Calculated properties

r2SCAN+rVV10 run on a-HfO2 (6.7 OH/nm²), reaction O-[C6H11]* + HfCp(NMe2)3 → O-Hf(C5H5)(NMe2)2* + [C6H11]NMe2 (HfCp(NMe2)3 = (cyclopentadienyl)tris(dimethylamido)hafnium) at a full inhibitor layer of 3-hexyne (bound by hexyne + H* → C6H11*; 2.5 per nm²), less one molecule per cell,, slab cell with a surface area of 1.19 nm² (remark: not checked against measurements; one patch of a glass that a learned potential made) finished: ΔE, separated reactants → adsorbed products = -1.84 eV, ΔE, separated reactants → separated products = -1.23 eV
RPBE//r2SCAN+rVV10 run on uncovered Pd(111) surface, etch step HBr(g) → Br (on 3 Pd) + H (on 3 Pd) (HBr breaking its H-Br bond), A = 1.05 nm² per surface cell (remark: not checked against measurements; its electronic state is in doubt) finished: ΔE_rxn (separated reactants → product) = -1.08 eV
RPBE//r2SCAN+rVV10 run on otherwise adsorbate-free GaN(10-10) surface, reaction NH2* + H* → NH* + H2(g) (elimination from an adsorbed fragment; the group's H leaves with the other site's H, and its N atom bonds to that site) at two bonded surface atoms (Ga-NH2 and N-H), lateral cell area of 1.32 nm² (remark: not checked against measurements) finished: ΔE_rxn (separated products) = 3.55 eV
RPBE//r2SCAN+rVV10 run on dimer-reconstructed Si(100)-(2×1) surface with each dimer atom capped by one H, etch step (*O)(*Si)(*SiH)SiH + H2O2(g) → (*O)(*SiH)SiH(OH) + *Si(OH) (H2O2 breaking the Si-Si back bond; O inserted in one of its back bonds), A = 1.18 nm² per surface cell (remark: not checked against measurements) finished: ΔE_rxn (separated reactants → product) = -4.00 eV
optB88-vdW//rev-vdW-DF2 run on reaction Mo((CH3)3CN)2(N(CH3)2)(NH2)* → Mo((CH3)3CN)2(HN(CH3)2)(NH)* on Mo/N-terminated β-Mo2N(001) (remark: this method puts whole depositions too far uphill) finished: reaction energy for separately adsorbed reactants and products = 1.54 eV
optB88-vdW//rev-vdW-DF2 run on surface reaction Ir(CH3C(O)CC(CH3)O)(C2H4)2* = Ir(C2H4)2* + CH3C(O)CC(CH3)O* at Ir(111) (remark: this method puts whole depositions too far uphill) finished: reaction energy for separately adsorbed reactants and products = -0.44 eV
RPBE//rev-vdW-DF2 run on the reaction NH* → H* + N* on Si-terminated tetragonal MoSi2(112) (remark: not checked against measurements; the surface itself rearranges) finished: reaction energy for separately adsorbed reactants and products = -0.07 eV
r2SCAN+rVV10//rev-vdW-DF2 run on the reaction Ru(C2H5)(CO)2* → Ru(C2H5)(CO)* + CO* on Ru(10-11) (remark: this method puts whole depositions too far uphill) finished: reaction energy for separately adsorbed reactants and products = -0.07 eV
r2SCAN+rVV10//rev-vdW-DF2 run on the reaction Co(CH3NC(CH3)NCH2)* → Co* + CH3NC(CH3)NCH2* on Co(0001) (remark: this method puts whole depositions too far uphill) finished: reaction energy for separately adsorbed reactants and products = 0.47 eV
RPBE//rev-vdW-DF2 run on bond scission of adsorbed SiI3CH3 that gives CH3* and SiI3* on the Si-terminated (110) surface of Mo3Si (remark: not checked against measurements) finished: reaction energy for separately adsorbed reactants and products = -0.31 eV
r2SCAN+rVV10 run on bare W(110), reaction MoOCl4 → MoOCl3* + Cl* at a full inhibitor layer of butanethiol (bound by BuSH → C4H9* + S* + ½ H2; 2.7 per nm²), less one molecule per cell,, 1.48 nm² cell (remark: not checked against measurements; other bonds change too) finished: ΔE, separated reactants → adsorbed products = -5.64 eV
rev-vdW-DF2 on r2SCAN+rVV10 geometries run on a-SiCN:H (39 at.% H, Si36N22C28H54), reaction Si-N + H2O → Si-OH + H-N of one molecule with one Si-N bond, one bond picked for low TS energy, r = 1.75 Å, attacked Si coordination: 1 H + 3 N, leaving N coordination: 3 Si (113°, 122° to the bond) (remark: the same calculation in r2SCAN+rVV10 missed its lab check on reaction energies; the glass is a bond-switching model) finished: ΔEr with respect to the isolated gas molecule and the empty glass host (exothermic if < 0) = -0.04 eV
RPBE//rev-vdW-DF2 run on CH3CH2CH2C_ad → CH3CH2CHC_ad + H_ad on the (010) facet of ScSi terminated by both Sc and Si (axis lengths c < a < b) (remark: not checked against measurements; the program warned about an electronic state) finished: reaction energy for separately adsorbed reactants and products = -0.01 eV
optB88-vdW//r2SCAN+rVV10 run on a-Al2O3 (7.2 OH/nm²), reaction O-H* + GaMe3 → O-GaMe2* + CH4 (GaMe3 = trimethylgallium) at a full inhibitor layer of aniline (bound by aniline + OH* → C6H6N* + H2O; 4.5 per nm²), less one molecule per cell,, slab cell with a surface area of 1.11 nm² (remark: not checked against measurements; one patch of a glass that a learned potential made; the slab has a lower form) finished: ΔE, separated reactants → adsorbed products = -1.19 eV, ΔE, separated reactants → separated products = -0.94 eV
rev-vdW-DF2//r2SCAN+rVV10 run on Cl-passivated Si(001)-(2×1) with +1.5% biaxial in-plane strain, reaction Ge (second layer) + Si (top layer) → Ge (top layer) + Si (second layer) (direct exchange between the top two layers; the two bonded atoms swap places directly, with no adatom or vacancy to help), lateral cell area of 2.44 nm² (remark: not checked against measurements) finished: reaction energy ΔE = 0.31 eV
rev-vdW-DF2//r2SCAN+rVV10 run on Cu (111), bare, reaction HfCl4 → HfCl3* + Cl* at a full inhibitor layer of pyridine (bound by pyridine → C5H4N* + ½ H2; 4.7 per nm²), less one molecule per cell,, slab cell with a surface area of 1.48 nm² (remark: not checked against measurements; the inhibitors move aside, over an unknown barrier) finished: ΔE, separated reactants → adsorbed products = -0.34 eV
r2SCAN+rVV10//rev-vdW-DF2 run on dissociation of adsorbed CH2CNHCH2 into adsorbed CH2CNHCH and H on the Co/Si-terminated CoSi(100) surface (remark: not checked against measurements; the slab's lower magnetic state isn't used) finished: reaction energy for separately adsorbed reactants and products = 0.02 eV
r2SCAN+rVV10//rev-vdW-DF2 run on reaction Ru(Me-amd)2* + H* → Ru(Me-amd)* + HMe-amd* on Ru/Si-terminated CsCl-type RuSi(110), HMe-amd: N,N'-dimethylacetamidine, Me-amd: N,N'-dimethylacetamidinate (remark: this method puts whole depositions too far uphill) finished: reaction energy for separately adsorbed reactants and products = 1.06 eV
r2SCAN+rVV10//rev-vdW-DF2 run on surface reaction Al(N(CH3)2)2(ads) + RuF5(ads) → Al(N(CH3)2)2F(ads) + RuF4(ads) on Al-terminated RuAl(100) (remark: this method puts whole depositions too far uphill) finished: reaction energy for separately adsorbed reactants and products = -2.99 eV
rev-vdW-DF2 run on dissociation of adsorbed CH2CHCCHCHCHC into adsorbed CHCHCCHCHCHC and H on Rh(111) (remark: not checked against measurements) finished: reaction energy for separately adsorbed reactants and products = -0.12 eV
ωB97M-V//r2SCAN+rVV10 run on a-Si3N4 with 4.3 NH2/nm² and 4.3 NH/nm², reaction N-H* + SiH3Me → N-SiH2Me* + H2 (SiH3Me = methylsilane), slab cell with a surface area of 1.16 nm² (remark: not checked against measurements; its edge-sharing tetrahedra may be unusually reactive; one patch of a glass that a learned potential made; the slab has a lower form) finished: ΔE, separated reactants → adsorbed products = -0.87 eV, ΔE, separated reactants → separated products = -0.77 eV, gaseous product desorption energy = 0.10 eV
rev-vdW-DF2 run on the reaction SiH3Cl* → SiH3* + Cl* on Ni/Si-terminated NiSi(111) precovered with 2.6 Si per nm², 1.16 nm² cell (remark: not checked against measurements) finished: reaction energy for separately adsorbed reactants and products = -0.77 eV
r2SCAN+rVV10//rev-vdW-DF2 run on reaction Al(CH3CH(CH3)O)(N(CH3)2)2* → Al(CH3CH(CH3)O)(N(CH3)2)* + N(CH3)2* on Al-terminated γ-TiAl(110) (remark: this method puts whole depositions too far uphill; the slab's lower magnetic state isn't used) finished: reaction energy for separately adsorbed reactants and products = 0.22 eV
HSE06-D3(BJ)//r2SCAN+rVV10 run on a-SiO2 (4.1 OH/nm²), reaction [C4H7O2]* + HfCl4 → Cl* + [C4H7O2]HfCl3 at a full inhibitor layer of butanoic acid (bound by nPrCOOH + OH* → C4H7O2* + H2O; 3.4 per nm²), less one molecule per cell,, slab cell with a surface area of 1.45 nm² (remark: not checked against measurements; one patch of a glass that a learned potential made; the slab has a lower form) finished: ΔE, separated reactants → adsorbed products = -0.42 eV
r2SCAN on r2SCAN+rVV10 geometries run on non-crystalline HfAl2O5, reaction Hf-O + H2O → Hf-OH + H-O of one molecule with one Hf-O bond, attack at Hf in 7-fold O coordination, breaking a typical 2.08 Å bond to O, which has 1 Al and 3 Hf nearest neighbors and bond angles of 100°, 100° and 115° with that bond (remark: the same calculation in r2SCAN+rVV10 missed its lab check on reaction energies; a learned potential made the glass; other bonds change too; the search is unsure in glasses with a metal; the molecule falls apart with no barrier; the attacked bond doesn't fully break) finished: ΔEr with respect to the isolated gas molecule and the empty glass host (exothermic if < 0) = 0.15 eV
optB88-vdW//rev-vdW-DF2 run on the reaction CCCHCCC* → CHCCC* + C2* on Mo(321) (remark: not checked against measurements) finished: reaction energy for separately adsorbed reactants and products = -0.49 eV
r2SCAN on r2SCAN+rVV10 geometries run on amorphous sp² network of BN, reaction B-N + HF → B-F + H-N of one molecule with one B-N bond, one representative bond, d(B–N) = 1.46 Å, forming ∠B–N–B = 121° and 129°, attacked B bound to 3 N, leaving N to 3 B (remark: the same calculation in r2SCAN+rVV10 missed its lab check on reaction energies; the glass is a bond-switching model) finished: ΔEr with respect to the isolated gas molecule and the empty glass host (exothermic if < 0) = -0.44 eV
optB88-vdW//rev-vdW-DF2 run on the reaction CH3C* → CH3* + C* on Si-terminated tetragonal WSi2(112) (remark: not checked against measurements; the surface itself rearranges) finished: reaction energy for separately adsorbed reactants and products = 0.31 eV
r2SCAN on r2SCAN+rVV10 geometries run on a-SiN:H with 20 at.% H (Si44N62H26 model), reaction Si-N + H2 → Si-H + H-N of one molecule with one Si-N bond, one representative bond, d(Si–N) = 1.71 Å, forming ∠Si–N–Si = 111° and 131°, attacked Si bound to 4 N, leaving N to 3 Si (remark: the same calculation in r2SCAN+rVV10 missed its lab check on reaction energies; the glass is a bond-switching model; the attacked bond doesn't fully break) finished: ΔEr with respect to the isolated gas molecule and the empty glass host (exothermic if < 0) = 1.91 eV
r2SCAN+rVV10 run on hydroxylated monoclinic ZrO2(-111), with 4.5 bridging OH per nm², reaction O-H* + Hf(NMe2)4 → O-Hf(NMe2)3* + HNMe2 (Hf(NMe2)4 = tetrakis(dimethylamido)hafnium) at a full inhibitor layer of aniline (bound by aniline + OH* → C6H6N* + H2O; 2.3 per nm²), 1.33 nm² cell (remark: not checked against measurements) finished: ΔE, separated reactants → adsorbed products = -1.58 eV, ΔE, separated reactants → separated products = -1.09 eV
RPBE//rev-vdW-DF2 run on SiH3SiH2SiH2(a) → SiH3SiH2(a) + SiH2(a) on the Si-terminated (111) surface of TiSi2 with the C54 structure (remark: not checked against measurements) finished: reaction energy for separately adsorbed reactants and products = -0.28 eV
optB88-vdW//r2SCAN+rVV10 run on clean (100)-oriented TiN surface, reaction ZrCl4 → ZrCl3* + Cl* at a full inhibitor layer of butanethiol (bound by BuSH → C4H9S* + ½ H2; 5.6 per nm²), slab cell with a surface area of 1.78 nm² (remark: not checked against measurements; other bonds change too; the inhibitors move aside, over an unknown barrier; the reference layer relaxed to a lower form) finished: ΔE, separated reactants → adsorbed products = 0.79 eV